orthorhombic UAu2 (No. 65), +1% biaxial strain in the (001) plane; DFT-LDA; DOS near EF (about ±0.4 eV) 1.666 states/eV per atom; strain-induced change in total energy 3.798 meV atom⁻¹; mean in-plane stress (negative in compression) 3.170 GPa
TaRu3O8 (R-3); PBEsol+SOC; DOS near EF (about ±0.4 eV) 0.688 states/eV per atom
Ge3Si2C (P3m1), +3% uniaxial strain along [0001]; GFN1-xTB (tight binding); DOS near EF (about ±0.4 eV) 0.213 states/eV per atom; strain-induced change in total energy 8.231 meV atom⁻¹; uniaxial normal stress (compression negative) 4.285 GPa
trigonal Pb4GeSi7 (No. 156), at 2 GPa; DFT-LDA (remark: doubtful: the cell's symmetry or starting geometry may have kept it from a lower structure); DOS near EF (about ±0.4 eV) 0.429 states/eV per atom
VO (P63mc); r2SCAN meta-GGA; DOS near EF (about ±0.4 eV) 1.019 states/eV per atom
tetragonal Fe7InCN (No. 129); HISS (remark: doubtful: the cells may be in different spin or electronic states, so their differences needn't come from the stated change); DOS near EF (about ±0.4 eV) 0.190 states/eV per atom; spin polarisation near the Fermi level -43.70 %; maximum local spin moment 3.247 μ_B
orthorhombic PdGe2 (No. 64), on the lattice of CoGe2; DFT (PBEsol); DOS near EF (about ±0.4 eV) 0.302 states/eV per atom
tetragonal ScCrO4 (No. 141), spins alternating (001) planes; OFR2; DOS near EF (about ±0.4 eV) 0.393 states/eV per atom; maximum local spin moment 0.845 μ_B
monoclinic cobalt pernitride (No. 14), on the lattice of IrN2; rVV10; DOS near EF (about ±0.4 eV) 0.543 states/eV per atom; spin polarisation near the Fermi level -18.27 %; maximum local spin moment 0.745 μ_B
cubic TiGa4 (No. 229); r2SCAN meta-GGA; DOS near EF (about ±0.4 eV) 0.804 states/eV per atom
orthorhombic Zr2MnCu (No. 71), -1.5% biaxial strain in the (001) plane; SG4; DOS near EF (about ±0.4 eV) 0.872 states/eV per atom; strain-induced change in total energy 4.753 meV atom⁻¹; mean in-plane stress (negative in compression) -2.908 GPa
tetragonal FeBiO4 (No. 88), at 3 GPa; DFT (PBEsol); DOS near EF (about ±0.4 eV) 0.414 states/eV per atom; spin polarisation near the Fermi level 52.71 %; maximum local spin moment 2.166 μ_B
orthorhombic ZrTi5S8 (No. 65), -3% uniaxial strain along [001]; BEEF-vdW; DOS near EF (about ±0.4 eV) 0.771 states/eV per atom
monoclinic SiSbTe3 (No. 8), Cm order with 33% unlike pairs; rev-vdW-DF2; DOS near EF (about ±0.4 eV) 0.430 states/eV per atom
monoclinic Si5Se6 (No. 12); HSE06 hybrid DFT; DOS near EF (about ±0.4 eV) 0.288 states/eV per atom
rhombohedral Zr8SiC3 (No. 166), at 8 GPa; MGGAC; DOS near EF (about ±0.4 eV) 0.493 states/eV per atom